Computed values

Task: estimate the GGA-PBE result for tetragonal MnBaSb₂ [I4/mmm].
Answer: E_form -0.54 eV/atom